Simulation summary

According to optB88-vdW//rev-vdW-DF2, the decomposition of surface-bound N2H4 to surface-bound NH2NH and H on Ir(211) with 1.8 coadsorbed CH2CHCH2 per nm² (lateral cell area: 1.09 nm²) (remark: the same calculation in rev-vdW-DF2 missed its lab check on clean surfaces' barriers) has a forward activation barrier from the adsorbed reactant of 0.59 eV, an E_a of the reverse step, with the products adsorbed apart as the reference of 1.29 eV and a change in apparent activation energy relative to the clean surface, both measured from the gas phase of 0.37 eV.